{"compound": "ScAl3(110)/AlAs(110) contact", "method": "r²SCAN+rVV10 with HSE06 band edges", "remark": "this method failed a lab check: a barrier's change between two metals on one substrate", "φBn [eV]": 1.00, "φBp [eV]": 0.977}
{"compound": "Mo(100) contact to antimonene monolayer", "method": "r²SCAN+rVV10 with HSE06 band edges", "remark": "the sheet didn't stay whole; this method failed a lab check: a barrier's change between two contacts, against spectra", "φBn [eV]": 1.06, "φBp [eV]": 0.410}
{"compound": "FeCo(110)/CsH(110) contact", "method": "r²SCAN+rVV10 with HSE06 band edges", "remark": "this method failed a lab check: a barrier's change between two metals on one substrate", "φBn [eV]": 0.325, "φBp [eV]": 2.90}
{"compound": "ScNi2(100)/La2O2S(0001) contact", "method": "r²SCAN+rVV10 with HSE06 band edges", "remark": "this method failed a lab check: a barrier's change between two metals on one substrate", "φBn [eV]": 0.940, "φBp [eV]": 3.14}
{"compound": "I41/amd YSi2(001) on P-3m1 CaMg2Sb2(0001), fit 2", "method": "r²SCAN+rVV10 with HSE06 band edges", "remark": "this method failed a lab check: a barrier's change between two metals on one substrate", "φBn [eV]": 1.08, "φBp [eV]": 0.0963}
{"compound": "NiSi(111)/InAs(100) contact", "method": "r²SCAN+rVV10 with HSE06 band edges", "remark": "this method failed a lab check: a barrier's change between two metals on one substrate", "φBn [eV]": -0.0397, "φBp [eV]": 0.330}
{"compound": "Fm-3m VN(100) on Cm AlGa3N4(010) [wurtzite (11-20)]", "method": "r²SCAN+rVV10 with HSE06 band edges", "remark": "this method failed a lab check: a barrier's change between two metals on one substrate", "φBn [eV]": 1.37, "φBp [eV]": 2.36}
{"compound": "CuAl2(101)/K2HgO2(101) contact, lattice match 4", "method": "r²SCAN+rVV10 with HSE06 band edges", "remark": "this method failed a lab check: a barrier's change between two metals on one substrate", "φBn [eV]": 0.592, "φBp [eV]": 2.70}